DFT results

AlNiS7Y3 [P6_3], 600 K / DFT (r2SCAN) / lattice thermal conductivity along the a axis 0.96 W/mK / lattice contribution to the b-axis thermal conductivity 0.96 W/mK / κph ∥ c 1.5 W/mK
As2O7V [P2_1], 300 K / r²SCAN+U / lattice thermal conductivity along the a axis 3.8 W/mK / lattice contribution to the b-axis thermal conductivity 2.5 W/mK / κph ∥ c 3.0 W/mK
CaHI [P4/nmm], 600 K / r²SCAN+rVV10 / lattice thermal conductivity along the a axis 2.3 W/mK / lattice contribution to the b-axis thermal conductivity 2.3 W/mK / κph ∥ c 0.42 W/mK
CaO6W2 [C2/m], 300 K / r²SCAN+U / lattice thermal conductivity along the a axis 7.0 W/mK / lattice contribution to the b-axis thermal conductivity 7.5 W/mK / κph ∥ c 3.6 W/mK
Cu2LiS4Sb [I-42m], 300 K / DFT (r2SCAN) / lattice component of thermal conductivity (κl) 4.7 W/mK / phonon thermal conductivity of the isotopically pure crystal 4.8 W/mK / lattice thermal conductivity including grain-boundary scattering (100 nm grains) 2.2 W/mK / lattice component of thermal diffusivity 2.6 mm²/s / heat capacity at constant volume (Cv) 1.86 MJ/(m³ K) / heat-capacity-weighted relative anharmonic linewidth (% of phonon frequency) 3.6
GeHg2O4 [Fddd], 300 K / r²SCAN+rVV10 / lattice thermal conductivity along the a axis 2.5 W/mK / lattice contribution to the b-axis thermal conductivity 1.5 W/mK / κph ∥ c 5.1 W/mK
Ba2YCr3O7 [Pmmm], at 300 K / r²SCAN+U / lattice component of thermal conductivity (κl) 5.7 W/mK / phonon thermal conductivity of the isotopically pure crystal 5.8 W/mK / lattice thermal conductivity including grain-boundary scattering (100 nm grains) 4.2 W/mK / lattice component of thermal diffusivity 2.3 mm²/s / heat capacity at constant volume (Cv) 2.52 MJ/(m³ K) / heat-capacity-weighted relative anharmonic linewidth (% of phonon frequency) 2.0
calcium ferrite-type In2O4Sr, 300 K / DFT (r2SCAN) / lattice thermal conductivity along the a axis 5.6 W/mK / lattice contribution to the b-axis thermal conductivity 11 W/mK / κph ∥ c 5.2 W/mK
Ru5Si3 [Pbam], at 600 K / DFT (r2SCAN) (remark: metallic, and in good metals electrons carry most of the heat; by r2SCAN, their part is 9.7 W/(m K) at 300 K; the lattice part leaves out scattering by electrons, so may be too high) / lattice component of thermal conductivity (κl) 2.1 W/mK / phonon thermal conductivity of the isotopically pure crystal 2.1 W/mK / lattice thermal conductivity including grain-boundary scattering (100 nm grains) 1.8 W/mK / lattice component of thermal diffusivity 0.66 mm²/s / heat capacity at constant volume (Cv) 3.13 MJ/(m³ K) / heat-capacity-weighted relative anharmonic linewidth (% of phonon frequency) 6.8
GeO6SnV [P4_2nm], 300 K / r²SCAN+U / lattice thermal conductivity along the a axis 15 W/mK / lattice contribution to the b-axis thermal conductivity 15 W/mK / κph ∥ c 18 W/mK
Ba2Se3Y [C2/m], 300 K / r²SCAN+rVV10 (remark: metallic, and in good metals electrons carry most of the heat; the lattice part leaves out scattering by electrons, so may be too high) / lattice thermal conductivity along the a axis 5.9 W/mK / lattice contribution to the b-axis thermal conductivity 5.4 W/mK / κph ∥ c 5.6 W/mK
DySCl [P21/c], at 600 K / DFT (r2SCAN) / lattice thermal conductivity along the a axis 1.0 W/mK / lattice contribution to the b-axis thermal conductivity 1.4 W/mK / κph ∥ c 1.6 W/mK